formula	symmetry	case	functional	remark	result
tetragonal Rb2MnCl4	I4/mmm	Br at the Cl position (next to 1 Mn), 1 in 16	r2SCAN+rVV10	-	net μ_spin per cell 0.000 μ_B; highest spin moment of any atom 4.532 μ_B
monoclinic ordered Ga0.25Al0.75As0.625Sb0.375	Cm	neutral Sb vacancy defect (site 1 of 3), 48-atom cell	r2SCAN	doubtful	net μ_spin per cell 1 μ_B
monoclinic CuP2O4H4	P2_1/c	Si at the P position, 12.5% Si	LDA+U	-	net μ_spin per cell 3 μ_B; highest spin moment of any atom 0.665 μ_B
YSeF	P63/mmc	As substituting for Se, 1 in 8	r2SCAN+SOC	doubtful: the moment doesn't fit the electron count, so bands are partly filled on this k-mesh	net μ_spin per cell 0.754 μ_B; highest spin moment of any atom 0.238 μ_B; highest atom-resolved orbital moment mL in absolute value 0.016 μ_B
ilmenite-type MgSiO3	-	Sb at the Si position, 1 in 8	WC	-	net μ_spin per cell 1 μ_B; highest spin moment of any atom 0.286 μ_B
rhombohedral graphite (C)	R-3m	substitutional P dopant, 1 in 50	TASK	doubtful	net μ_spin per cell 0.474 μ_B; highest spin moment of any atom 0.063 μ_B
B-type Y2O3	-	Ta at the Y position (site 2 of 3), 1 in 18	BLYP	-	net μ_spin per cell 2 μ_B; highest spin moment of any atom 0.971 μ_B
rhombohedral BiCrF6	R-3	neutral F vacancy defect, 32-atom cell	r2SCAN	-	net μ_spin per cell 13 μ_B; highest spin moment of any atom 3.605 μ_B